DFT-LDA run on Hf6GeSi [Pm-3] finished: heat of formation = -0.31 eV atom⁻¹
GGA-PBEsol run on KHgSe [C2/m] finished: heat of formation = -0.69 eV atom⁻¹